Pd8Pt2Mg [P-1, triclinic]
functional: BEEF-vdW
density of states within about 0.4 eV of the Fermi level: 1.300 states/eV per atom

Y5Rh2Pd [Fmmm], neutral Pd vacancy, 32-atom cell
functional: hybrid DFT (HSE06)
density of states within about 0.4 eV of the Fermi level: 0.698 states/eV per atom

In4MnCaSe8 [R3m, rhombohedral], arsenic dopant on a selenium site (As_Se) (next to 4 In), on 1 of 16 sublattice sites
functional: hybrid DFT (HSE06)
density of states within about 0.4 eV of the Fermi level: 0.184 states/eV per atom
spin polarisation near the Fermi level: 75.01 %
net spin moment of the cell: 9 μB
largest spin moment on one atom: 4.513 μB

Sc8As3Te4S [R-3m], neutral Te-on-As antisite, 32-atom cell
functional: DFT-PBEsol
density of states within about 0.4 eV of the Fermi level: 0.462 states/eV per atom